compound, system, theory, Wiberg bond order from La to Cl, Wiberg bond order from La to hydroxide, lowest Wiberg bond order from La to water, highest Wiberg bond order from La to water
aqueous [LaCl(OH)(H2O)7]⁺, "capped square antiprismatic, singlet", ωB97M-V/SMD//B3LYP-D4 with no outer waters, 0.42, 0.43, 0.17, 0.25